We ran r²SCAN on LiTaO3 [R-3c] (+4.5% biaxial strain in the (0001) plane) and found that its harmonic average of the effective mass of holes over crystal directions is 2.071 m_e and its mean biaxial stress (tension positive) is 11.13 GPa.
When hexagonal Be$_{2}$YN$_{2}$Cl [#187] ((0001) biaxial strain, ε$_{∥}$ = +1.6%, ε$_{⊥}$ = 0) is calculated with PBE (remark: doubtful), the harmonic average of the effective mass of holes over crystal directions is 1.434 m_e.